* monoclinic In4Ga4P3As5 [Pm, #6], carbon on the arsenic site (site 3 of 5), substitution level 1/10: SCAN+rVV10 (remark: doubtful: it includes the strain energy of another functional's geometry) substitution energy E_sub 2.7 eV